the reaction ZrCp2Cl2* + H* → ZrCp2Cl* + HCl* on Al-terminated D023-ZrAl3(110)
functional: optB88-vdW//rev-vdW-DF2
remark: the same calculation in rev-vdW-DF2 missed its lab check; the path's real top is probably higher; only an estimate, as no saddle converged
E_TS − E_IS, with the reactants adsorbed separately as the initial state: 1.71 eV

the reaction Rh(EtCp)(chd)* + H* → Rh(chd)* + EtCpH* on Rh(100), EtCpH: 1-ethylcyclopentadiene, chd: 1,3-cyclohexadiene
functional: r2SCAN+rVV10//rev-vdW-DF2
remark: the same calculation in rev-vdW-DF2 missed its lab check; the path may rise further; only an estimate, as no saddle converged
E_TS − E_IS, with the reactants adsorbed separately as the initial state: 0.23 eV

reaction Mo((CH3)3CN)2(N(CH3)2)2* + O* → Mo((CH3)3CN)2(CH3NCH2)(N(CH3)2)* + OH* on Mo(321) precovered with 7.8 O per nm², lateral cell area: 1.67 nm²
functional: optB88-vdW//rev-vdW-DF2
remark: the same calculation in rev-vdW-DF2 missed its lab check on clean surfaces' barriers; the layer rearranges into a higher form than its reference, and a lower one may exist; it may split as it lands
E_TS − E_IS, with the reactants adsorbed separately as the initial state: 1.99 eV